Calculated properties

Compound	Symmetry	Case	Method	Remark	Result
tetragonal ZrO2 in P42/nmc with La at 3.12% and Gd at 3.12% of the cation sites and O vacancies at 1.56% of the O sites for charge neutrality	-	0 GPa, Zr30LaGdO63 quasirandom supercell, single configuration	r²SCAN+rVV10	not checked against measurements	shortest cell edge in the pseudocubic setting 5.110 Å; second-longest pseudocubic lattice parameter 5.114 Å; pseudocubic long-axis length 5.211 Å
gaseous dichloro(methyl)aluminium (AlMeCl2)	-	Al atom (bonded to C and 2 Cl), isolated gas-phase molecule	r²SCAN ΔSCF on r²SCAN+rVV10 geometries	its lab check passed, but lacked some of these elements	Al 2p3/2 binding energy shift relative to Al bonded to 3 Cl in gas-phase AlCl3 -1.10 eV; initial-state Al 2p3/2 chemical shift referenced to Al bonded to 3 Cl atoms in the free AlCl3 molecule -1.15 eV; final-state effect on the Al 2p3/2 core-electron binding energy shift from Al bonded to 3 Cl in gaseous AlCl3 0.05 eV
diamond-cubic Ge	Fd-3m	Br on Ge's site, charge +1	r2SCAN	rough, as its electronic state depends on the k-points; rough, as an atom is too loosely held to be harmonic	on-site force constant of Br along the softest direction 1.2 eV/Å²; intermediate principal value of the onsite force-constant tensor Φ_ii of the bromine atom 1.2 eV/Å²; on-site IFC of Br (stiffest axis) 1.8 eV/Å²
the gas-phase dissociative electron attachment e⁻ + Zr(NCO)(OMe)3 → Zr(NCO)(OMe)2⁻ + OCH3	-	-	PBE0-D3(BJ)//ωB97X-D3(BJ)	not checked against measurements	0 K thermochemical limit for the reaction 4.18 eV